Compound	Space group	Case	Theory	Remark	Result	experiment
Cd$_{3}$Pd	Pm$\bar{3}$m	-	PBE	doubtful	density of states within about 0.2 eV of the Fermi level 0.325 states/eV per atom	-
CsCl-type CuY	-	-	PBEsol	-	density of states within about 0.2 eV of the Fermi level 0.593 states/eV per atom; mean Fermi velocity 5.756 10⁵ m/s	-
MoY$_{2}$N$_{2}$O$_{2}$	P$\bar{6}$m2	external pressure of 2.5 GPa	PBE	-	density of states within about 0.2 eV of the Fermi level 0.236 states/eV per atom; spin polarisation near the Fermi level -47.54 %	-
SnAuZnLi	F$\bar{4}$3m	with the lattice vectors of LiScAuSn	r2SCAN	-	density of states within about 0.2 eV of the Fermi level 0.239 states/eV per atom; mean Fermi velocity 10.94 10⁵ m/s	-
FeInO$_{3}$	Pm$\bar{3}$m	-	PBE	-	density of states within about 0.2 eV of the Fermi level 0.462 states/eV per atom; spin polarisation near the Fermi level -48.37 %; largest spin moment on one atom 2.509 μB; shear modulus (Hill average) 65.06 GPa; Young's modulus (Hill average) 172.7 GPa; elastic constant C11 244.7 GPa	-
Ni2GeSi	Pmn21	-	PBE	-	density of states within about 0.2 eV of the Fermi level 0.311 states/eV per atom	-
WNbS$_{4}$	P$\bar{6}$m2	with the lattice vectors of NbWSe$_{4}$	optB88-vdW	-	density of states within about 0.2 eV of the Fermi level 0.519 states/eV per atom	-
Ru2PtNi	P3m1	-1.5% biaxial strain in the (0001) plane	LDA	doubtful: the average over energy may be far from the value at the Fermi level itself, and can even change the other way	density of states within about 0.2 eV of the Fermi level 1.301 states/eV per atom	-
zirconium monosilicide (ZrSi)	P6$_{3}$/mmc	biaxially strained by +1.6% in the (0001) plane	PBE	doubtful: the k-mesh, or the interpolation on it, may be too coarse	density of states within about 0.2 eV of the Fermi level 0.337 states/eV per atom; mean Fermi velocity 4.240 10⁵ m/s	-
CsCl-type InPd	-	-	r2SCAN	-	density of states within about 0.2 eV of the Fermi level 0.315 states/eV per atom; mean Fermi velocity 11.04 10⁵ m/s; shear modulus (Hill average) 33.93 GPa; Young's modulus (Hill average) 93.81 GPa; elastic constant C11 154.4 GPa; elastic constant C12 122.3 GPa	-
Al$_{2}$CaGe$_{2}$	P$\bar{3}$m1	uniaxial strain ε = -0.8% along [0001]	LDA	-	density of states within about 0.2 eV of the Fermi level 0.126 states/eV per atom; energy relative to the unstrained cell 0.349 meV/atom; uniaxial stress, positive in tension -0.736 GPa	-
Ag$_{2}$Y	I4/mmm	-	AM05	-	density of states within about 0.2 eV of the Fermi level 0.428 states/eV per atom; mean Fermi velocity 5.577 10⁵ m/s	-
ReS4V	P-6m2, #187	at the lattice parameters of WReS4	MS2	-	density of states within about 0.2 eV of the Fermi level 0.726 states/eV per atom; spin polarisation near the Fermi level -13.04 %; largest spin moment on one atom 0.699 μB	-
Ag3CuCo2Sn2	Amm2	-	r2SCAN	doubtful	density of states within about 0.2 eV of the Fermi level 0.432 states/eV per atom	-
ZnPb$_{2}$Se$_{3}$	I4/mmm	-	LDA	doubtful	density of states within about 0.2 eV of the Fermi level 0.061 states/eV per atom	-
SrRuO3	I4/mcm	-2% biaxial strain in the (001) plane	PBEsol	-	density of states within about 0.2 eV of the Fermi level 0.551 states/eV per atom; spin polarisation near the Fermi level -12.61 %; largest spin moment on one atom 0.812 μB; energy relative to the unstrained cell 9.778 meV/atom; mean in-plane stress, positive in tension -6.235 GPa	unstrained SrRuO3 (perovskite, Pnma): ordered moment 1.4 μB (for Ru, neutron diffraction)
costibite cobalt antimony sulfide	-	external pressure of 7.5 GPa	PBEsol	-	density of states within about 0.2 eV of the Fermi level 0.158 states/eV per atom	-
Al$_{2}$NiTa	I4/mmm	external pressure of 3 GPa	PBEsol	-	density of states within about 0.2 eV of the Fermi level 0.785 states/eV per atom; mean Fermi velocity 2.745 10⁵ m/s	-
Mo$_{4}$Cr$_{2}$NbHf	P4/mmm	uniaxial strain ε = -1% along [001]	r2SCAN	doubtful: the average over energy may be far from the value at the Fermi level itself, and can even change the other way	density of states within about 0.2 eV of the Fermi level 0.670 states/eV per atom	-
RuPbBa$_{2}$O$_{6}$	C2/m	-	PBE	-	density of states within about 0.2 eV of the Fermi level 0.332 states/eV per atom; spin polarisation near the Fermi level -13.89 %; largest spin moment on one atom 1.173 μB	-
Al$_{2}$Ga	P$\bar{3}$m1	-	MS2	-	density of states within about 0.2 eV of the Fermi level 0.382 states/eV per atom	-
AgSbV$_{2}$O$_{6}$	R3	-	optB88-vdW	-	density of states within about 0.2 eV of the Fermi level 0.630 states/eV per atom; spin polarisation near the Fermi level 100 %; largest spin moment on one atom 1.283 μB	-
PdTaSi$_{4}$	F222	external pressure of 20 GPa	LDA	-	density of states within about 0.2 eV of the Fermi level 0.568 states/eV per atom	-
FeZr$_{2}$B$_{2}$	P4/mbm	[001]–[100] shear strain: +3.6%	MS2	-	density of states within about 0.2 eV of the Fermi level 0.192 states/eV per atom; largest spin moment on one atom 0.047 μB	-
ScYAs$_{2}$	P4/mmm	-	PBE	-	density of states within about 0.2 eV of the Fermi level 0.118 states/eV per atom	-
Al$_{2}$CuAg	R3m	biaxially strained by -1% in the (11$\bar{2}$0) plane	PBE	-	density of states within about 0.2 eV of the Fermi level 0.300 states/eV per atom; energy relative to the unstrained cell 1.771 meV/atom; mean in-plane stress, positive in tension -1.734 GPa	-
Ta4VCN4	Cm	-1.5% uniaxial strain along [001]	PBE	-	density of states within about 0.2 eV of the Fermi level 0.404 states/eV per atom; energy relative to the unstrained cell 3.840 meV/atom; uniaxial stress, positive in tension -7.364 GPa	-
ZrWC2	P-6m2	-1% biaxial strain in the (0001) plane	PBE	-	density of states within about 0.2 eV of the Fermi level 0.652 states/eV per atom; mean Fermi velocity 3.101 10⁵ m/s; energy relative to the unstrained cell 4.510 meV/atom; mean in-plane stress, positive in tension -6.189 GPa	-
Al$_{2}$Nb$_{3}$ZrC$_{2}$	P3m1	external pressure of 3 GPa	LDA	-	density of states within about 0.2 eV of the Fermi level 0.392 states/eV per atom	-
palladium (Pd)	-	-	PBEsol	-	density of states within about 0.2 eV of the Fermi level 2.130 states/eV per atom; mean Fermi velocity 2.960 10⁵ m/s; shear modulus (Hill average) 54.40 GPa; Young's modulus (Hill average) 150.0 GPa; energy relative to the hcp structure -40.25 meV/atom; Poisson's ratio (Hill average) 0.379	shear modulus 48.3 GPa, Young's modulus 123 GPa (fcc), Poisson's ratio 0.39 (fcc, 298 K, annealed)
Zr3Mn3Sn2	P-6m2	on the lattice of Ti3Mn3Sn2	revTPSS	-	density of states within about 0.2 eV of the Fermi level 1.015 states/eV per atom; spin polarisation near the Fermi level -14.06 %; largest spin moment on one atom 2.608 μB	-
ordered TiSi$_{0.75}$Ge$_{0.25}$	P2/m	biaxially strained by +2% in the (100) plane	WC	-	density of states within about 0.2 eV of the Fermi level 0.542 states/eV per atom	-